Simulation summary

crystal; symmetry; case; method; remark; result
TiCrSb2; P-3m1; (10-10) surface, 10.5 Å film; PW91; -; work function 4.60 eV
3R-MoS2; R3m; sheet, 4 layers; DFT (LDA); -; cleaving energy 0.38 J/m^2
tetragonal BrClRb₂(110) surface; P4/mmm; d_slab = 14.5 Å; DFT (r2SCAN); -; CBM depth below vacuum 1.00 eV
alpha-gallium mononitride(10-10) surface; -; d_slab = 11.0 Å; PBE+D4; doubtful: it includes the strain energy of another functional's geometry; surface energy γ 2.13 J/m^2